{"formula": "MoO₄Zn", "sg": "No. 13", "case": "Na replacing Mo, 1 out of 4", "xc": "PBEsol", "remark": "doubtful: the cell isn't fully relaxed", "cell spin magnetic moment [Bohr magnetons]": 5, "maximum local spin moment [Bohr magnetons]": 0.850}
{"formula": "Sc3Ga5N8", "sg": "I-4m2", "xc": "LAK", "median ħω of optical transitions [eV]": 6.922}
{"formula": "Sn2S3Te", "sg": "P1", "case": "neutral Te vacancy (site 2 of 2), 24-atom cell", "xc": "HSEsol", "DOS near EF (about ±0.4 eV) [states/eV per atom]": 0.098}
{"formula": "LiCaN", "sg": "P42/mmc", "case": "neutral Ca vacancy, 24-atom cell", "xc": "PBEsol+SOC", "maximum local spin moment [Bohr magnetons]": 0.317, "highest atom-resolved orbital moment mL in absolute value [Bohr magnetons]": 0.001}
{"formula": "BiTe₃Y₄", "sg": "No. 65", "xc": "HSEsol+SOC", "DOS near EF (about ±0.4 eV) [states/eV per atom]": 0.425}
{"formula": "BaAuAl2Ge", "sg": "I4mm", "xc": "r²SCAN+SOC", "calculated VBM–CBM gap [eV]": 0.00}
{"formula": "La2TiRh4Si3", "sg": "C222", "xc": "r2SCAN", "DOS near EF (about ±0.4 eV) [states/eV per atom]": 0.648}
{"formula": "(001)-oriented S₂Se₂Y₃ surface", "sg": "No. 12", "case": "6.8-Å-thick slab", "xc": "r2SCAN", "mean distance to the closest neighbouring atom [Å]": 2.732, "geometric slab thickness excluding atomic radii [Å]": 5.115, "min. internuclear distance [Å]": 2.704}
{"formula": "Au₃Sc₃SnZn₂", "sg": "No. 38", "xc": "PET-MAD-S 1.6 (machine-learned potential)", "polycrystalline shear modulus in the Voigt-Reuss-Hill approximation [GPa]": 41.60, "E_Hill [GPa]": 109.3, "largest normal-mode wavenumber at the simulation cell's Brillouin-zone center [cm-1]": 235.7, "Hill-averaged Poisson ratio": 0.314, "longitudinal sound velocity vl (polycrystalline) [km/s]": 4.007, "polycrystalline transverse sound velocity [km/s]": 2.087}
{"formula": "(11-20)-oriented CsRhSe₂ surface", "sg": "No. 164", "case": "7.7-Å-thick slab", "xc": "r2SCAN", "calculated VBM–CBM gap [eV]": 0.60}
{"formula": "Sc6Hf3TiN8", "sg": "Cm", "xc": "HSE06", "calculated VBM–CBM gap [eV]": 0.00}
{"formula": "Nb₄Si₅Ta₂", "sg": "No. 15", "case": "W replacing Ta, 1 out of 8", "xc": "PET-OMAD-S (machine-learned potential)", "substitutional energy [eV]": 0.52}
{"formula": "(001)-oriented CaF₆Mn surface", "sg": "No. 225", "case": "4.0-Å-thick slab", "xc": "PBEsol+U", "ionisation energy [eV]": 7.84}
{"formula": "MAX-phase GaNTi₂", "case": "Sb replacing Ga, 1 out of 8", "xc": "HSE06", "substitutional energy [eV]": 0.67}
{"formula": "Al₈Co₂Fe", "sg": "No. 71", "xc": "MACE-MPA-0 (machine-learned potential)", "remark": "not the ground state", "bulk modulus B0 [GPa]": 127}
{"formula": "In₂Ni₆SbSn", "sg": "No. 187", "xc": "LDA", "DOS near EF (about ±0.4 eV) [states/eV per atom]": 0.655}